PBE gives ordered InP0.5Sb0.5 (space group P-4m2) (P-4m2 atomic arrangement with 50% mixed pairs) an energy relative to the Pmm2 ordering of -0.036 meV/atom.

PBE+D3(BJ) gives ZnSnN2 (space group P-6m2) a mean atomic volume of 14.9 A^3/atom.

PBE predicts that LiAgCl2 (space group R-3m) has an electron effective mass of 0.39 mₑ.

PBEsol predicts that ScPb2VO6 (space group Amm2) (remark: doubtful: it includes the strain energy of another functional's geometry) has an E_f of -2.24 eV per atom.

PBE predicts that Ba4TlCdSn2 (space group R-3m) has a density of electronic states g(E) within roughly 0.2 eV on either side of the Fermi level of 0.733 states/eV per atom.

PBE predicts that La2Mn9Ru5 (space group I-42m) has an E_f of 0.21 eV per atom.

PBE+U gives MgTl2FeF7 (space group Imma) a mean atomic volume of 15.9 A^3/atom.

WC predicts that Sr2HfSnO6 (space group I4/m) has a wavenumber of the lowest-lying optical phonon at the Brillouin zone centre (negative if imaginary) of -70.80 1/cm.